[HSE06 hybrid DFT] LaPdAs (#194): calculated bandgap = 0.00 eV
[HSE06 hybrid DFT] AgAlBrCl3 (#1): calculated bandgap = 4.86 eV
[r2SCAN+U] KVPO4·H2O (#31): calculated bandgap = 2.79 eV
[r2SCAN+rVV10] SrAgSbTe3 (#11): calculated bandgap = 0.79 eV
[HSE06 hybrid DFT] CsKCd2F6 (#123): calculated bandgap = 5.28 eV
[HSE06 hybrid DFT] Rb2U3WO12 (#12): calculated bandgap = 2.91 eV
[HSE06 hybrid DFT] BaPb(CO3)2 (#15): calculated bandgap = 5.90 eV
[HSE06 hybrid DFT] KMnAsCl6 (#149): calculated bandgap = 4.37 eV
[HSE06 hybrid DFT] Ca2Ni2Sn (C2/c): calculated bandgap = 0.00 eV
[r2SCAN meta-GGA] V6FeCo (I4/mmm): calculated bandgap = 0.00 eV
[HSE06 hybrid DFT] KSrInCl6 (#163): calculated bandgap = 5.30 eV
[HSE06 hybrid DFT] Rb3MgNp3S8 (#12): calculated bandgap = 0.91 eV
[r2SCAN meta-GGA] CsCl-type GdCd: calculated bandgap = 0.00 eV
[HSE06 hybrid DFT] CsK3Sb2O5 (#8): calculated bandgap = 4.06 eV
[r2SCAN meta-GGA] La2Pt6SnSi (#59): calculated bandgap = 0.00 eV
[r2SCAN meta-GGA] SrLaCuGaO5 (#9): calculated bandgap = 0.68 eV
[HSE06 hybrid DFT] Hg3MnO2F6 (P-3m1): calculated bandgap = 3.78 eV
[r2SCAN meta-GGA] Ca3AgIn12 (#123): calculated bandgap = 0.00 eV
[r2SCAN+U] FeTi3Sb2(PO4)6 (#146): calculated bandgap = 0.91 eV
[HSE06 hybrid DFT] ThV4O12 (#142): calculated bandgap = 4.25 eV
[HSE06 hybrid DFT] Rb3VOF5 (#107): calculated bandgap = 4.18 eV
[HSE06 hybrid DFT] K3La2PrO6 (C2/m) (remark: 4f levels left out): calculated bandgap = 5.18 eV
[HSE06 hybrid DFT] LiCrV(P2O7)2 (#1): calculated bandgap = 2.59 eV
[HSE06 hybrid DFT] SrTeSe2 (Pm): calculated bandgap = 0.94 eV